- gas-phase dissociation MoCl4(OiPr)⁺ → MoCl4⁺ + OiPr: ωB97M-V//ωB97X-D3(BJ) (remark: not checked against measurements; far from the other functionals; the ion is at best metastable) E<sub>diss</sub> at 0 K 2.58 eV
- InGaZnO<sub>4</sub> in the amorphous state, In atom (bonded to 6 O; 3.68 Å from the defect) at an O vacancy holding two H (charge +2; as one H on metal and a hydroxyl; the missing O was bonded to 2 Ga and 1 Zn; nearest metals Ga at 2.0 Å, Zn at 2.1 Å, Ga at 2.5 Å, Ga at 3.1 Å and In at 3.4 Å): LAK on r2SCAN geometries (remark: such values missed their lab check, which had only other elements; a learned potential made the glass) ¹¹⁵In quadrupolar coupling constant C_Q 207 MHz
- CuAu-I ordered In<sub>0.5</sub>Ga<sub>0.5</sub>As [#115], silicon-for-gallium substitution (Si<sub>Ga</sub>), In and Ga in alternate (001) planes (the real alloy is mostly random), charge +1, atom: Ga with 4 As at 2.47 to 2.53 Å, 4.1 Å from the defect: r2SCAN ground-state partial charge on gallium from Bader analysis 0.68 e, Δq<sub>Bader</sub>(Ga) relative to the pristine bulk 0.00 e
- bixbyite In<sub>2</sub>O<sub>3</sub> [#206], oxygen divacancy (V<sub>O</sub>–V<sub>O</sub>), spin-polarized, total moment 1 μB at charge state +3 and 0 μB at charge state +2, not the lowest-energy structure but a metastable one at charge state +3: HSE06 (remark: one charge is never the lowest (negative U); the pair isn't bound at some charges) ε(+3/+2) − E<sub>v</sub> 1.26 eV, E<sub>c</sub> − ε(+3/+2) 1.35 eV
- SiH<sub>2</sub>I<sub>2</sub> on clean Rh(111), coverage 1.01 per nm², reacted: split into SiH (on Rh), H (on Rh) and 2 × I (on Rh), 1 Si-H and 2 I-Si bonds opened: r2SCAN+rVV10 total Bader charge of the atoms originally in the adsorbate 0.73 e, Φ(with adsorbate) − Φ(without adsorbate) -0.63 eV
- gas-phase reaction PH2Cl → PH2 + Cl: r2SCAN-D4//PBE0-D3(BJ) bond dissociation enthalpy, ΔH_298 320.0 kJ mol⁻¹
- the gas-phase dissociative ionization e⁻ + HfEt(NMe2) → Hf(NMe2) + C2H5⁺ + 2 e⁻: B2GP-PLYP-D3(BJ)//ωB97X-D3(BJ) (remark: not checked against measurements; the spin-orbit correction may lower a closed shell slightly too much) thermochemical threshold at 0 K 10.90 eV
- L10 ZnPt [#123]: RPBE//rev-vdW-DF2 (remark: not checked against measurements) ΔE<sub>f</sub> -0.55 eV/atom
- 4H-SiC(000-1) covered with H, reaction SiH2(g) + H* → SiH3* (insertion in a surface bond) at a surface C atom, A = 0.98 nm² per surface cell: r2SCAN+rVV10 (remark: a structure isn't fully relaxed) ZPE(TS) − ZPE(separated reactants) 0.01 eV, ΔE<sub>ZPE</sub> of adsorption, prior to reaction 0.03 eV, change in the product's energy relative to the separated reactants on including ZPE 0.11 eV
- reaction Rh(acac)3* → Rh(acac)2* + acac* on Si-terminated MnP-type RhSi(011) (axes b < a < c), acac: acetylacetonate: r2SCAN+rVV10//rev-vdW-DF2 (remark: this method puts whole depositions too far uphill) reaction energy with each species adsorbed separately -3.37 eV
- interstitial H in amorphous In-Ga-Zn oxide (In:Ga:Zn = 2:1:3), 162-atom sample no. 1, Fermi level at the conduction band minimum, against ½H2: HISS (remark: a learned potential made the glass; not checked against measurements) formation energy E^f[X^q] of the lowest-energy site, q = +1 -1.06 eV, formation energy of the charge -1 defect at its most stable site, with only hydrides counted in the -1 state 0.24 eV
- amorphous InGaO_x (In/Ga = 1/5), H atom (neighbours Ga at 1.53 Å (which has 3 O); nearest O at 2.43 and 2.61 Å) at interstitial H (charge -1; as H on metal; nearest metals Ga at 1.5 Å, Ga at 2.5 Å, In at 2.5 Å, Ga at 3.0 Å and Ga at 3.2 Å): LAK on r2SCAN geometries (remark: such values missed their lab check, which had only other elements; a learned potential made the glass; usually not the lowest form at this charge; includes a lasting rearrangement of the glass) ²H quadrupolar coupling constant (C_Q) 0.089 MHz, η<sub>Q</sub> 0.05
- Ta [#136], substitutional silicon (Si<sub>Ta</sub>), most stable of the symmetry-inequivalent sites: r2SCAN (remark: not checked against measurements) solution energy of Si relative to bulk Si -1.36 eV
- alpha-Al<sub>2</sub>O<sub>3</sub> [#167], selenium-for-oxygen substitution (Se<sub>O</sub>), charge 0, atom: O with 4 Al at 1.77 to 2.06 Å, 3.9 Å from the defect: r2SCAN ΔSCF (remark: such values missed their lab check) O 1s core-level shift relative to the perfect crystal 0.40 eV, initial-state term of ΔE<sub>B</sub>(O 1s) (defective minus perfect crystal) 0.33 eV, final-state contribution to the O 1s core-level shift relative to the perfect crystal 0.07 eV
- vacancy-compensated Nd-doped Pca2₁ HfO<sub>2</sub>, Nd on 6.25% of cation sites and vacancies on 1.56% of O sites, (001) film with ε<sub>xx</sub> = ε<sub>yy</sub> = -2% in the film plane, one quasirandom Hf<sub>30</sub>Nd<sub>2</sub>O<sub>63</sub> supercell, monodomain, index 1 for the long axis, index 3 for the polarization direction relative to fluorite: r2SCAN+rVV10 (remark: not checked against measurements) effective piezoelectric coefficient d<sub>33</sub>,f of a clamped film along the film normal -2.57 pm/V
- N_O defect in a-In-Ga-Zn-O with a cation ratio of In:Ga:Zn = 4:1:1, O site originally coordinated by three In at 2.08, 2.12 and 2.13 Å, Fermi level at the CBM, relative to ½N<sub>2</sub> and ½O<sub>2</sub>: HISS (remark: a learned potential made the glass; not checked against measurements, and a related check on crystals missed; one site in one model) energy of formation for charge state +1 5.76 eV, energy of formation for charge state -1 4.85 eV